Simulation summary

bare Pt(111) surface, reaction MoCl5 → MoCl4* + Cl*, A = 1.07 nm² per cell | r²SCAN+rVV10 (remark: its electronic state is in doubt) | Mo-Cl distance at the transition state (a bond that the reaction breaks): 3.59 Å | lower bound on the transition state's imaginary frequency: 49 cm-1 | zero-point correction to the transition-state energy (relative to the separated reactants): 0.01 eV
a-Al2O3 with OH coverage of 7.2 nm⁻², C atom (bonded to 3 H and C; one of 3 alike) of intact adsorbed tBuCOOH, adsorption density 0.90 nm⁻² | r²SCAN ΔSCF on r²SCAN+rVV10 geometries (remark: not checked against measurements; one small patch, and a learned potential made the glass; the surface is metastable, as it has a lower form) | core-level C 1s binding-energy shift (relative to C bonded to 3 H and C in gaseous tBuCOOH): -0.27 eV | initial-state part of the C 1s shift (relative to C bonded to 3 H and C in gaseous tBuCOOH): 0.46 eV | final-state (screening) part of the C 1s shift (relative to C bonded to 3 H and C in gaseous tBuCOOH): -0.73 eV
the gas-phase reaction [BeEt2]2 → 2 BeEt2 | ωB97M(2)//PBE0-D3(BJ) (remark: not checked against measurements) | dissociation enthalpy at 298 K: 93.4 kJ/mol
a free-standing (-111) film of 6 cation layers cut from monoclinic (P21/c) HfO2, bare, doped with 2 Dy for Hf and 1 O vacancy per 44 Å² cell, dopants in the outermost cation layer | r²SCAN+rVV10 (remark: not checked against measurements) | solution energy (taking up bixbyite Dy2O3 and giving off monoclinic HfO2): -0.407 eV per Dy | change on doping in the vacuum-level step (face near the dopants minus far face): -1.09 eV
Re3 cluster on H-terminated Si(111) (one H per top Si atom), best structure found, including reacted configurations | r²SCAN+rVV10 (remark: it reacts with the surface, and a lower structure may well be missing) | shortest Re-Re distance within the cluster: 2.35 Å | shortest distance to a surface H atom: 1.64 Å | net Hirshfeld spin moment on the cluster: 0.5 μB | adhesion energy against the free cluster frozen in this shape (positive if bound): 10.51 eV
*SiFI → *SiF + *I on NbSi2(10-12) (Si-terminated) | optB88-vdW//rev-vdW-DF2 (remark: the same calculation in rev-vdW-DF2 missed its lab check) | activation barrier from the adsorbed reactant: 0.09 eV
bare amorphous InGaZnO4, surface In atom (bonded to 4 O, and to Cl of the adsorbate; 1.1 Å below the adsorbate-free surface's top heavy atom) beside intact adsorbed GaCl3, coverage 0.86 per nm² | HSE06 ΔSCF on r²SCAN+rVV10 geometries (remark: its lab check passed, but had no case like this; one small patch, and a learned potential made the glass; partly dissociated, with a bond stretched by over 18%; its calibration, in a metal, may not carry over) | core-level In 3d5/2 binding energy (from the vacuum level of the adsorbate-free surface, calibrated to one measured line): 450.55 eV
amorphous mixed oxide of indium, gallium and zinc in the atomic proportions 2:1:3, Ga atom (bonded to 4 O at 1.82 to 1.90 Å), undefected host, quenched structure no. 2 | r2SCAN (remark: such values missed their lab check; a learned potential made the glass) | quadrupole coupling C_Q of ⁷¹Ga: 18.5 MHz | field-gradient asymmetry η: 0.38
reaction Al(CH3CH(CH2)CH3)2(CH3)* → Al(CH3CH(CH2)CH3)2* + CH3* on Al-terminated γ-TiAl(110) | r²SCAN+rVV10//rev-vdW-DF2 (remark: this method puts whole depositions too far uphill; the slab's lower magnetic state isn't used) | reaction energy (each species adsorbed separately): -0.04 eV
one V atom on free-standing monolayer h-BN with a four-atom hole (one B and its three neighbours) | HSE06+rVV10 on r²SCAN+rVV10 geometries (remark: the same calculation in r2SCAN+rVV10 missed its lab check) | binding energy (at its deepest site, against the free atom, positive if bound): 2.34 eV | energy relative to an adatom on the pristine sheet (at its deepest site): -1.79 eV
bare β-Si3N4(0001), surface Si atom (bonded to 3 N, and to Cl of the adsorbate; 0.3 Å below the adsorbate-free surface's top heavy atom; one of 2 alike) beside intact adsorbed SiCl4, coverage 0.67 per nm² | HSE06 ΔSCF on r²SCAN+rVV10 geometries (remark: its lab check passed, but had no case like this; the surface is metastable, as it has a lower form; at best metastable, as a reacted form is lower) | core-level Si 2p3/2 binding energy (from the vacuum level of the adsorbate-free surface, calibrated to one measured line): 107.15 eV | core-level Si 2p3/2 binding-energy shift (relative to the substrate's own line): 0.34 eV
Au2Ga2In (space group P63/mmc, No. 194), r²SCAN geometry | LAK | ballistic conductance per area (across the (0001) plane): 0.471 ×10¹⁵ S/m² | ballistic conductance per area (across the (10-10) plane): 0.668 ×10¹⁵ S/m² | ballistic conductance per area (across the (11-20) plane): 0.679 ×10¹⁵ S/m² | ballistic conductance per area (across the (10-11) plane): 0.656 ×10¹⁵ S/m²
α-quartz O2Si (space group P3221, No. 154), C incorporated on the O sublattice adjacent to B incorporated on the Si sublattice, most stable geometry for each charge state | DD-r²SCAN (remark: its two charges lie on unlike sites or axes; not checked against measurements) | transition level above valence band (0/-1): 6.80 eV | pressure coefficient of the transition level's height above the valence band (0/-1): 64 meV/GPa | pressure coefficient of the transition level's depth below the conduction band (0/-1): 65 meV/GPa
gaseous Mo(NtBu)2F2⁺, doublet, cation of: bis(tert-butylimido)difluoromolybdenum | ωB97X-D3(BJ) | zero-point energy: 7.022 eV
α-AlF3(01-12) with one extra AlF3 formula unit, ligand transfer F* + SiHCl(CH3)2 → H* + SiFCl(CH3)2, which hands H to the added Al atom (originally bonded to 5 F), surface area of 1.92 nm² per cell | r²SCAN+rVV10 (remark: not checked against measurements) | adsorption energy before reaction (negative if bound): -1.08 eV | reaction energy (from the separated reactants to the separated products): 0.28 eV | reaction energy (from the separated reactants to the adsorbed products, before desorption): -1.07 eV | desorption energy of the gaseous product: 1.35 eV
Si2Ti (space group Fddd, No. 70), Rh incorporated on the Si sublattice, a shortest, b intermediate, c longest | LAK + defect scattering theory (remark: not checked against measurements) | residual resistivity in the dilute limit (averaged over directions): 37.2 μΩ cm per at.%
a-Si2N2O surface with 1.7 NH2 nm⁻², 3.4 OH nm⁻² and 3.4 NH nm⁻², reaction O-H* + SiCl4 → O-SiCl3* + HCl, lateral cell area 1.18 nm², under 10 Pa of gas | transition-state theory on ωB97M-V//r²SCAN+rVV10 (remark: r2SCAN+rVV10 missed its lab check on sticking probabilities; its edge-sharing tetrahedra may be unusually reactive; one patch of a glass that a learned potential made; the slab has a lower form; with estimated vibrations) | log10 of the net rate per site in s⁻¹, ignoring competing reactions (150 °C): -1.4 | log10 of the net rate per site in s⁻¹, ignoring competing reactions (250 °C): -1.2 | log10 of the net rate per site in s⁻¹, ignoring competing reactions (350 °C): -1.1 | log10 of the net rate per site in s⁻¹, ignoring competing reactions (450 °C): -1.0
gas-phase dissociative ionization e⁻ + SiMe2(SiH3) → SiMe(SiH3)⁺ + CH3 + 2 e⁻ | r²SCAN-D4//ωB97X-D3(BJ) (remark: not checked against measurements) | thermochemical threshold energy at 0 K: 10.43 eV
pyridine adsorbed on bare TiN(100), coverage 0.86 per nm², intact | r²SCAN+rVV10 (remark: this method missed its lab check) | adsorption energy (negative if bound): -1.34 eV
cubic BP, W incorporated on the B sublattice, defect charge +1, spin moment 2 μB, concentration 1·10²⁰ cm⁻³, neglecting scattering by free electrons and holes | HSE06 (partly with r²SCAN force constants) + T-matrix and Boltzmann transport (remark: the same calculation in r2SCAN missed its lab check on dopants that give free carriers; leaves out scattering by the defect's spin or reorientation; from a small supercell, whose images affect the defect strongly) | lattice thermal conductivity at 300 K (free paths limited by boundaries to 20 nm): 25.3 W/(m K) | lattice thermal conductivity at 300 K (free paths limited by boundaries to 100 nm): 51.7 W/(m K) | lattice thermal conductivity at 300 K (free paths limited by boundaries to 1000 nm): 76.7 W/(m K)
SiC (space group F-43m), perfect screw dislocation, Burgers vector 1/2⟨110⟩, line along ⟨110⟩, core structure: glide set, reconstructed with a double period, dipole array with cores 15 Å apart | r2SCAN (remark: not checked against measurements) | core energy (core radius b): 1.019 eV/Å | line energy (core and elastic parts): 1.999 eV/Å | prelogarithmic elastic factor: 0.899 eV/Å | excess volume per unit length: 2.1 Å³/Å
NiSi2P3 (space group Imm2), r2SCAN structure, axes a < c < b | LAK | mean Fermi velocity: 4.75 ×10⁵ m/s
substrate-free ZrO2 film 8 cation layers thick, cut parallel to the (100) plane of the tetragonal P42/nmc crystal, planes indexed in a 3.6 Å × 3.6 Å × 5.2 Å cell, no surface passivation, after in-plane cell relaxation, using pre-relaxation areas | r²SCAN+rVV10 (remark: not checked against measurements) | energy of the crystal that it was cut from relative to the bulk monoclinic (P21/c) phase: 60.9 meV per cation
amorphous InZnO_x (In/Zn = 1/1), O atom (neighbours Zn at 2.06 Å (which has 4 O), Zn at 2.15 Å (5 O), In at 2.18 Å (6 O), In at 2.28 Å (5 O); 2.84 Å from the defect) at an O vacancy (charge +1; the missing O was bonded to 2 In and 1 Zn; nearest metals In at 1.9 Å, In at 2.0 Å, Zn at 2.1 Å, Zn at 3.4 Å and Zn at 3.4 Å) | HSE06 on r²SCAN geometries (remark: not checked against measurements; a learned potential made the glass; it may ionize in a larger cell; this form is never the stable one in HSE06) | isotropic ¹⁷O hyperfine coupling: -79.0 MHz | principal ¹⁷O hyperfine value (smallest in size): -66.0 MHz | principal ¹⁷O hyperfine value (middle in size): -67.0 MHz | principal ¹⁷O hyperfine value (largest in size): -105 MHz